Pt2Ge (I4/mmm), Al substituting for Ge, 1 in 8 / SCAN+rVV10 (remark: doubtful: it includes the strain energy of another functional's geometry) / ΔE_sub -1.46 eV
Ca₂AlF₈ (calcium aluminum fluoride) (C2/m), (100) facet, 13.1-Å-thick slab / r2SCAN / ⟨d_NN⟩ 1.959 angstrom / slab thickness between the outermost nuclei 11.12 angstrom / shortest interatomic distance 1.774 angstrom
Hf₂InC (hafnium indium carbide) (R3m), (11-20) facet, 4.9-Å-thick slab / vdW-DF / workfunction 3.36 eV
NbAu₂Ag intermetallic (R3m), (11-20) facet, 5.8-Å-thick slab / r2SCAN / ⟨d_NN⟩ 2.711 angstrom / slab thickness between the outermost nuclei 4.293 angstrom / shortest interatomic distance 2.584 angstrom
WMoSiGe₃ (Cm) / HSEsol / calculated VBM–CBM gap 0.00 eV
BaPdAg2Ga4 (R-3m), (10-10) surface, 3.8 Å film / r²SCAN+D3(BJ)-ATM (remark: doubtful) / electronic DOS in a window of about ±0.2 eV centered on the Fermi energy 0.472 states/eV per atom
SrPdGe3 (I4mm), Au substituting for Pd, 1 in 5 / r²SCAN+SOC (remark: doubtful: it includes the strain energy of another functional's geometry) / ΔE_sub 0.63 eV
BaTiF₆ (barium titanium fluoride) (R-3m), (11-20) facet, 14.8-Å-thick slab / HSE06 / calculated VBM–CBM gap 6.82 eV